Calculated properties

r2SCAN on r2SCAN+rVV10 geometries predicts that 2H-stacked WS2 (P63/mmc) in which niobium substitutes for 3.12% of the tungsten atoms (impurity density 5.7×10²⁰ cm⁻³) (ordered uncharged dopants in a bulk layered crystal, r2SCAN+rVV10-optimized lattice of the undoped material, spin-orbit effects ignored) (remark: the same calculation in HSE06 missed its lab check) has a computed band gap change of the undoped host at the same hole concentration in a jellium background of 0.007 eV, a m*_opt (undoped host + jellium, same hole concentration) of 0.767 m_e and a bare plasma frequency ω_p of the pristine host at equal hole density in a uniform neutralising background of 1.02 eV.

DFT-LDA predicts that wz-AlN:La (8.33 at.% of cations) with La in unbroken [0001] columns (Al44La4N48 cell at its equilibrium lattice parameters) (remark: the same calculation in r2SCAN+rVV10 missed its lab check) has a squared thickness-mode coupling factor k_t² of 3.7 %.

optB88-vdW on rev-vdW-DF2 geometries predicts that an ordered monolayer of the phosphonic acid C4H11O3P (R-PO(OH)2 → RPO3H* + H*, R = butyl, H* on a surface anion) on bare wurtzite ZnO(10-10) (2.98 × 10¹⁴ molecules/cm², 1 per cell) (remark: this kind of calculation missed its lab check; such changes were mostly too negative) has a surface-dipole contribution to the work function change on coating (vacuum-level step, no band bending) of -0.51 eV.

DFT (r2SCAN) predicts that a Zn atom (with a share of the trapped electrons; neighbours O at 1.85, 1.89 and 2.04 Å; nearest metal Zn at 2.61 Å; 1.92 Å from the defect) at an O vacancy (charge 0; the missing O was bonded to 1 In and 3 Zn; nearest metals Zn at 1.7 Å, In at 1.9 Å, Zn at 1.9 Å, Zn at 2.2 Å and Zn at 3.0 Å) in In-Zn-O in the amorphous phase (In:Zn at. ratio 1:3) (remark: a learned potential made the glass; it may ionize in a larger cell) has an increase in s-electron count within the atomic sphere relative to the same atom without the defect of 0.05.

ωB97M-V//ωB97X-D3(BJ) predicts that gaseous MoO(acac)⁺ (triplet, cation of: (acetylacetonato)oxomolybdenum) (remark: the singlet is spin-contaminated, so the true gap may differ much) has a singlet–triplet electronic energy gap (E_S − E_T) of 0.29 eV.

DFT (r2SCAN) gives an O atom (bonded to 1 In, 1 Ga and 1 Zn; 3.55 Å from the defect) at interstitial H (charge -1; as a hydroxyl; nearest metals Ga at 2.4 Å, Ga at 2.4 Å, Zn at 2.6 Å, Zn at 3.1 Å and Zn at 3.1 Å) in amorphous InGaZnO4 (remark: not checked against measurements; a learned potential made the glass; metals trap two of the electrons, and in HSE06 such forms are almost never as stable as charge +1; includes a lasting rearrangement of the glass; without the cell's charged background, about 0.2 eV higher per unit of positive charge; with the core hole its sign may differ) an initial-state oxygen 1s core-electron binding energy minus its mean value in the film without defects of -0.69 eV and an O 1s binding energy shift in the initial-state approximation, relative to the same atom without the defect of -0.08 eV.

optB88-vdW//rev-vdW-DF2 predicts that the surface reaction Mo(C2H5)F2_ads → MoF2_ads + C2H5_ads over Mo(110) (remark: this method puts whole depositions too far uphill) has a reaction energy relative to isolated adsorbed species, without coadsorbate interactions of -0.66 eV.

HISS gives a Re(Zr) center in monoclinic ZrO2 (total magnetic moment 0 μB for q = -3 and 1 μB for q = -4, metastable configuration at q = -3) (remark: one charge is never the lowest (negative U); a lower electronic state was found; such values missed their lab check) a reorganisation energy λ for q = -3, starting at the q = -4 equilibrium geometry of 1.03 eV, a Huang–Rhys factor on the q = -3 potential energy surface, starting from the q = -4 structure of 26, an effective vibrational quantum ħΩ at charge -3 along the generalized coordinate Q between charge states -3 and -4 of 33 meV, a reorganisation energy λ for q = -4, starting at the q = -3 equilibrium geometry of 1.04 eV, a Huang–Rhys factor on the q = -4 potential energy surface, starting from the q = -3 structure of 26 and an effective vibrational quantum ħΩ at charge -4 along the generalized coordinate Q between charge states -3 and -4 of 34 meV.